First-principles data

crystal, symmetry, case, functional, net moment [μB/atom]
VK2Br6(001) surface, C2/m, 11.8 Å film, PBEsol, 0.11
NiRuSrO6, P312, -, TASK, 0.22